BaAgSi3 in I4mm / r²SCAN / resistivity from phonons at 300 K (in the basal plane) 15.63 μΩ cm / resistivity from phonons at 300 K (along c) 90.62 μΩ cm / electron-phonon coupling constant λ 0.426 / electrons' mean free path at 300 K 9.539 nm
YIr2Sn in I4/mmm / LDA / density of states within about 0.2 eV of the Fermi level 0.234 states/eV per atom / mean Fermi velocity 8.563 10⁵ m/s
BiMg2N3 in Cmc2_1, #36 / HSE06 / calculated band gap 1.63 eV
BiSbSeTe2 in R-3m, #166 / r²SCAN+rVV10 / hole mass (harmonic mean over directions) 0.137 m_e
PtIr5 in Cmmm, #65 / r²SCAN / longest distance from Ir to its first shell of neighbours 2.766 Å
MgPt2La2 in Immm, #71 / r²SCAN / energy of formation -0.99 eV/atom
Pt3Ta2 in I4/mmm, #139 / PBEsol / density 19.37 g/cm³ / mean distance to the nearest neighbour 2.715 Å / lattice constant a 3.392 Å / lattice constant c 14.11 Å / mean distance from the Ta site to its 14 nearest neighbours 2.968 Å
CrCo2S4 in P-42m, #111 / rVV10 / net moment 0.26 μB/atom
TaAlBa2O6 in Fm-3m, #225 / Hartree-Fock / volume 12.8 Å³/atom
Cu2ZrS3 in C2/m / r²SCAN+D3(BJ) / mean electron mass 0.80 m_e
ZnLiCl3 in Cmc2_1, #36 / LDA / volume 19.0 Å³/atom
SnCdAg2Se2S2 in Pm, #6 / r²SCAN / highest zone-centre vibration of the computed cell 290.8 cm⁻¹ / energy of mixing from Ag2CdSnS4 and Ag2CdSnSe4 in the Pm structure 11.00 meV/atom
HfW3Se4Te4 in Pmm2, #25 / rVV10 / volume 25.1 Å³/atom
Hg4ZnCdSe4Te2 in Cm, #8, under 4 GPa / r²SCAN / lowest optical phonon at the zone centre (negative if imaginary) 10.67 cm⁻¹
Al4NAs2Sb in I-4, #82 / TASK / calculated band gap 0.93 eV
AlMn2Si in Immm, #71 / PBEsol / volume 11.9 Å³/atom
Sr2Ca2Mg2AsP3 in Cm / HISS / hole mass (harmonic mean over directions) 0.431 m_e / energy of mixing from SrCaMgP2 and SrCaMgAs2 in the Cmc21 structure 2.821 meV/atom
AlGa5N2P4 in P3m1, #156, cell parameters taken from Ga5AlN2As4 / r²SCAN (remark: without LO-TO splitting) / top optical phonon 591 cm-1
Ni2Mn3 in P4/mmm, #123 / PET-OMat-S (machine-learned potential) (remark: doubtful: it relaxed to a cell whose proportions differ from the given one's by over 8%) / energy of formation -0.03 eV/atom
AlSb in P6_3/mmc, #194 / AM05 / energy of formation 0.03 eV/atom; vs experimental value: AlSb (zincblende, F-43m): formation enthalpy -50.2 kJ/mol (300 K)
Ga4P2AsSb in I-4, #82, cell parameters taken from Al4P2AsSb / HSE06 / calculated band gap 1.44 eV
AgPd2Mg in Fm-3m, #225 / PBEsol / energy of formation -0.42 eV/atom
Ga2CuTi2Zr in I4/mmm, #139 / r²SCAN / density of states within about 0.4 eV of the Fermi level 0.754 states/eV per atom
SnIn2O5 in Cmcm, #63 / PET-OMAD-S (machine-learned potential) / volume 14.2 Å³/atom